Simulation summary

1. Ti2N in P42/mnm, W on Ti's site: PBEsol on r2SCAN geometries (remark: not checked against measurements) E_sol(W), μ_W = E_bulk(W), μ_Ti = E_bulk(Ti) 1.45 eV